Calculated properties

Formula  Symmetry  Functional  Density [g/cm³]  Cohesive energy [eV/atom]  States at Fermi level [per eV per atom]
lithium arsenide Li2As  Pnma  DFT-r2SCAN  3.11  2.67  0.098